Simulation summary

Q: What does r2SCAN+rVV10 give for a single ruthenium adatom on Cu(111) whose surface layer is a quarter Sb (remark: not checked against measurements; the adatom is metastable, as it's lower once it enters or rearranges the surface; the added element's arrangement is assumed)?
A: The hopping barrier along the easiest diffusion direction is 0.424 eV and the E_a (exchange mechanism, adatom with surface atom) is 0.834 eV.